DFT results

- pristine W(110), reaction Si2Cl6 → Si2Cl6* (between the inhibitors) at a full inhibitor layer of (dimethylamino)trimethylsilane (bound by SiMe3(NMe2) → SiC5H14N* + ½ H2; 2.0 per nm²), 1.48 nm² supercell, gas pressure 10 Pa: transition-state theory on optB88-vdW//r2SCAN+rVV10 (remark: not checked against measurements; from a constrained structure, not a true saddle; the inhibitors move aside, over an unknown barrier; the top may be a constrained point on the way into the layer; with estimated vibrations) common logarithm of the forward reaction rate coefficient (per second, from the adsorbed state) at 400 °C 1.1
- amorphous In-Ga-Zn oxide (In:Ga:Zn = 1:2:1), O atom (bonded to 1 In, 1 Ga and 1 Zn; 2.84 Å from the defect) at an O vacancy holding two H (charge +2; as one H on metal and a hydroxyl; the missing O was bonded to 1 In, 2 Ga and 1 Zn; nearest metals Ga at 1.7 Å, Ga at 2.2 Å, In at 2.4 Å, Zn at 2.5 Å and Zn at 3.6 Å): r²SCAN (remark: not checked against measurements; a learned potential made the glass; without the cell's charged background, about 0.2 eV higher per unit of positive charge; with the core hole its sign may differ) initial-state contribution to the O 1s binding energy shift from the average over O atoms in the defect-free film -0.22 eV, O 1s BE shift (initial state only, same atom, defective minus pristine) -0.17 eV
- substitutional F on the O site in amorphous Ga-Zn-O (Ga:Zn = 1:2), fourfold O site in the pristine host, with Ga at 1.85 Å and Zn at 1.97, 2.02 and 2.12 Å: HSE06 (relaxed in HSE06) (remark: a learned potential made the glass; not checked against measurements; one site in one model) (+1/-1) level's depth below the conduction band minimum -0.17 eV
- perovskite SrTiO<sub>3</sub> with 1 Ti replaced by Zr in a supercell of 4 formula units, monodomain P1 phase in a (110) film, misfit strain u<sub>m</sub> = -2%, pseudocubic axes a ≤ b, constant-strain conditions, T = 0 K: r2SCAN+rVV10 with PBEsol's Born charges and ε∞ (remark: this method missed its lab check; for one orientation of the dopants; seems to include a switch that may be irreversible; the cell is polar, so this may be a frozen ferroelectric's response; omits the quantum motion that keeps real SrTiO3 non-polar) out-of-plane differential permittivity averaged over fields from −1 to +1 MV/cm 218, induced polarization along the film normal at E = 1 MV/cm (stiffer bias polarity) 5.07 μC/cm², ESD (1 MV/cm, field normal to film, stiffer sense) 2.46 J/cm³
- gaseous Ru(MeCp)(dmpd), name: (2,4-dimethylpentadienyl)(methylcyclopentadienyl)ruthenium: B2GP-PLYP-D3(BJ)//ωB97X-D3(BJ) (remark: not checked against measurements; the ion is at best metastable) AEA (anion rearranges) -0.69 eV, vertical detachment energy (VDE) of the structurally rearranged anion 1.14 eV
- am-In<sub>2</sub>O<sub>3</sub>, In atom (bonded to 5 O at 2.08 to 2.18 Å), quenched, defect-free, sample ID 2: LAK on r2SCAN geometries (remark: such values missed their lab check, which had only other elements; a learned potential made the glass) C_Q (e²qQ/h) of ¹¹⁵In 263 MHz
- trigonal lithium niobate, Mo at an interstitial site: HSE06 minimum Mo–O interatomic distance in charge state +2 2.06 angstrom, minimum Mo–O interatomic distance in charge state 0 2.10 angstrom
- 5-layer stack of WSe2 in AbA BcB CaC BcB AbA stacking, site letters run upward through the stack, cations lowercase and anions uppercase: HSE06 on r2SCAN+rVV10 geometries (remark: not checked against measurements) computed band-gap energy 1.6 eV
- Ni adatom on Ni(1 ML)/Co(0001), pseudomorphic: RPBE (remark: the added element's arrangement is assumed) closest Ni separation at the diffusion saddle point (lowest-barrier hop) 2.29 angstrom, z<sub>TS</sub> − z<sub>top</sub>(clean) for the lowest-barrier hop 1.82 angstrom, Bader charge at the saddle point of the lowest-barrier hop 0.04 e, abs(m<sub>s</sub>) of the adatom from Hirshfeld partitioning, saddle point of the lowest-barrier hop 0.85 Bohr magnetons
- α-Ga2O3 (R-3c), interstitial K: DD-RSH-CAM (remark: a lower state may be missing; this method missed its lab check) most positive stable charge state 1 e, lowest thermodynamically stable charge state 0.00 e
- zinc-blende InP (F-43m), vacancy of In, net spin 1 μB at charge -2 and 0 μB at charge -3: r²SCAN (remark: from an extrapolated curve; such values missed their lab check) energy released on relaxing charge state -2 from the equilibrium geometry of charge state -3 to its own 0.16 eV, mean number of phonons emitted (Huang–Rhys factor) on relaxing in charge state -2 from the charge -3 geometry 15
- BuOH adsorbed on bare β-Mo2N(001), non-dissociative adsorption, θ = 0.69 nm⁻²: r2SCAN+rVV10 (remark: this method missed its lab check; the surface is metastable, as it has a lower form) adsorption energy E<sub>ads</sub> (negative = exothermic) -1.40 eV
- nitrogen substituting for oxygen in amorphous indium gallium zinc oxide (In:Ga:Zn = 1:1:4), mean across sites, E<sub>F</sub> at CBM, reservoirs ½N<sub>2</sub> and ½O<sub>2</sub>: HSE06 (remark: a learned potential made the glass; not checked against measurements, and a related check on crystals missed) ΔE<sub>f</sub> (charge +1) 5.56 eV, ΔE<sub>f</sub> (charge -1) 3.95 eV
- amorphous In-Ga-Zn oxide (In:Ga:Zn = 3:1:2), O atom (bonded to 3 In at 2.05 to 2.20 Å), defect-free, quenched sample 3: HSE06 on r2SCAN geometries (remark: such values missed their lab check; a learned potential made the glass) C_Q(¹⁷O) 3.30 MHz
- methylated a-SiO<sub>2</sub> representing SiOCH, with surface densities of 2.8 nm⁻² for Si-CH<sub>3</sub> and 1.4 nm⁻² for OH, reaction CF3COOH → C2HO2F3(CH3)* (in which the surface's Si-C bond parts, with what it took from the surface in brackets), 1.45 nm² supercell, gas pressure 10 Pa: transition-state theory on HSE06-D3(BJ)//r2SCAN+rVV10 (remark: r2SCAN+rVV10 missed its lab check on sticking probabilities; one patch of a glass that a learned potential made; the slab may have a lower form; with estimated vibrations) lg(r<sub>net</sub> / s⁻¹) per site, competing pathways excluded, T = 150 °C -27.0, lg(r<sub>net</sub> / s⁻¹) per site, competing pathways excluded, T = 250 °C -22.0, lg(r<sub>net</sub> / s⁻¹) per site, competing pathways excluded, T = 350 °C -18.7, lg(r<sub>net</sub> / s⁻¹) per site, competing pathways excluded, T = 450 °C -16.2
- slab of GaN with SiO<sub>2</sub>-covered polar faces, O atom (bonded to 2 Si at 1.64 to 1.65 Å with an angle of 142°; 6.2 Å into the amorphous SiO2 from the interface at the Ga face (0001) of GaN) in a stack: PBEsol ΔSCF on HSE06 geometries (remark: atoms' shifts narrowly missed their lab check; one small model of the interface) O 1s chemical shift from the average binding energy in the bulk-like region of the amorphous SiO<sub>2</sub> 0.13 eV, initial-state shift ΔE<sub>B</sub> of the O 1s level relative to its mean in the interior of the amorphous SiO<sub>2</sub> 0.27 eV, O 1s binding-energy shift due to final-state effects (reference: average line inside the amorphous SiO<sub>2</sub> film) -0.14 eV
- bare Cu(111) surface, surface Cu atom (bonded to 9 Cu, and to 3 O and Ru of the adsorbate; 0.2 Å below the adsorbate-free surface's top heavy atom) beside intact adsorbed RuO4, areal coverage of 1.14 per square nanometer: PBEsol ΔSCF on r2SCAN+rVV10 geometries (remark: its lab check passed, but had no case like this) Cu 2p3/2 binding energy (referenced to the Fermi level, calibrated to one measured line) 932.47 eV, XPS chemical shift of Cu 2p3/2 from the substrate component -0.34 eV
- gas-phase reaction [AlEt3]2 → 2 AlEt3: ωB97M(2)//PBE0-D3(BJ) dissociation enthalpy at 298 K 88.1 kJ/mol
- CO adlayer on the Si-terminated Mo<sub>3</sub>Si(110) surface, slab area 1.35 × 10⁻¹⁴ cm² per cell: rev-vdW-DF2 eΦ at an adsorbate coverage of 11.8 per nm² 5.75 eV, Bader net charge per adsorbed species (mean) at 11.8/nm² -0.60 e
- peroxo species hosting self-trapped holes (charge state +2) in amorphous In-Ga-Zn-O (cation composition 3:1:1), localized within a few Å of an O site at the valence band maximum, originally coordinated by two Zn (1.88, 1.97 Å) and one In (2.09 Å), Fermi level at the CBM, referenced to the pristine film: r²SCAN (remark: a learned potential made the glass; not checked against measurements, and a related check on crystals missed; one site in one model; the holes would rather be in the valence band) ΔE<sub>f</sub> (charge +2) 2.83 eV
- an isolated pair of neutral Pd and Ba atoms, lowest electronic state found, the interaction energy over the bare nuclei's repulsion: scalar-relativistic r2SCAN (remark: not checked against measurements) screening function φ(0.35 Å) 0.0881, screening function φ(0.4 Å) 0.0700, screening function φ(0.45 Å) 0.0569, screening function φ(0.5 Å) 0.0467, screening function φ(0.6 Å) 0.0314, screening function φ(0.7 Å) 0.0213
- amorphous Al<sub>2</sub>O<sub>3</sub> with 7.2 OH per 100 Å² of surface, reaction CoCp(CO)2 → Co(C5H5)(CO)* + CO (CoCp(CO)2 = dicarbonyl(cyclopentadienyl)cobalt), 1.11 nm² supercell, gas pressure 10 Pa: transition-state theory on rev-vdW-DF2//r2SCAN+rVV10 (remark: this method missed its lab check on sticking probabilities; includes a surface proton's move; one patch of a glass that a learned potential made; the slab has a lower form; with estimated vibrations) common logarithm of the forward reaction rate coefficient (per second, from the adsorbed state) at 250 °C -1.6
- gaseous BCl2(OiPr), name: dichloro(isopropoxy)borane: ωB97M-V//ωB97X-D3(BJ) ΔE<sub>relax</sub> (cation, neutral geometry → cation geometry) -0.67 eV
- amorphous In-Ga-Zn-O (In:Ga:Zn = 1:1:2), O atom (bonded to 1 In and 3 Zn; 3.50 Å from the defect) at interstitial H (charge -1; as a hydroxyl; nearest metals Ga at 2.4 Å, In at 2.7 Å, In at 2.8 Å, Zn at 3.0 Å and In at 3.0 Å): r²SCAN (remark: such values missed their lab check; a learned potential made the glass; it may ionize in a larger cell; metals trap two of the electrons, and in HSE06 such forms are almost never as stable as charge +1; includes a lasting rearrangement of the glass) C_Q(¹⁷O) 1.53 MHz, EFG asymmetry parameter η 0.72
- charge-compensated Al/Y co-doped polar orthorhombic Hf<sub>0.5</sub>Zr<sub>0.5</sub>O<sub>2</sub> (Pca2_1) with Al on 6.25% and Y on 6.25% of cation sites and vacancies on 3.12% of O sites, stress-free, Hf<sub>14</sub>Zr<sub>14</sub>Al<sub>2</sub>Y<sub>2</sub>O<sub>62</sub> SQS supercell, one configuration: r2SCAN+rVV10 mean q<sub>B</sub>(Al) 2.59 e, mean q<sub>B</sub>(Hf) 2.72 e, mean q<sub>B</sub>(Zr) 2.68 e, mean q<sub>B</sub>(Y) 2.24 e, mean q<sub>B</sub>(O) -1.38 e
- NiAl(110) at a terrace Br density of 4.3 per nm², etch step *AlBr + *Br → AlBr2(g) (the Al is an adatom, and takes Br from the terrace), periodic surface cell, 0.92 nm² in area: rev-vdW-DF2//r2SCAN+rVV10 (remark: not checked against measurements) ΔE<sub>rxn</sub> before desorption of the products -0.27 eV, E<sub>rxn</sub> to the adsorbed product (lowest-energy configuration found) -0.32 eV
- 5-layer stack of GaSe in AbbA CaaC AbbA CaaC AbbA stacking, site letters run upward through the stack, cations lowercase and anions uppercase: optB86b-vdW (remark: not checked against measurements) lattice constant a (taken from the isolated layer and kept fixed) 3.773 angstrom, E<sub>b</sub> per interface 18.74 meV/Å^2, electrostatic potential difference (vacuum above minus vacuum below) 0.0 mV, 2D polarization P<sub>z</sub> (+z upward, normal to the layers) 0.000 pC/m
- AlB2-type TiB2 (P6/mmm): RPBE//rev-vdW-DF2 (remark: not checked against measurements) enthalpy of formation at 298 K (harmonic approximation) -1.039 eV per atom
- the gas-phase dissociation Ru(cod)(CO)3⁺ → Ru(cod)(CO)2 + CO⁺, cod: 1,5-cyclooctadiene: ωB97M-V//ωB97X-D3(BJ) (remark: not checked against measurements) D(0 K) 9.00 eV
- vapor-phase elimination of atomic H from SiH<sub>2</sub> to give SiH: B2GP-PLYP-D3(BJ)//ωB97X-D3(BJ) (remark: not checked against measurements) D_0 3.14 eV
- interstitial H in amorphous In-Ga oxide (In:Ga = 1:1), charge -1, with H bonded to In at 1.76 Å, and 2.65 Å from the nearest O: r²SCAN (remark: a learned potential made the glass; this method's wavenumbers just missed their lab check) highest hydrogen mode frequency, harmonic 1641 cm^-1, Bader charge on H -0.37 e
- 3C-silicon carbide, Ir substitutional on C, [defect] = 1×10²⁰ cm⁻³, q = +1, ignoring scattering from mobile carriers: r2SCAN + T-matrix and Boltzmann transport (remark: this method missed its lab check on dopants that give free carriers; the defect's scattering is probably a little low) κ<sub>L</sub> (300 K, boundary MFP 20 nm) 29.3 W m⁻¹ K⁻¹, κ<sub>L</sub> (300 K, boundary MFP 100 nm) 64.2 W m⁻¹ K⁻¹, κ<sub>L</sub> (300 K, boundary MFP 1000 nm) 102 W m⁻¹ K⁻¹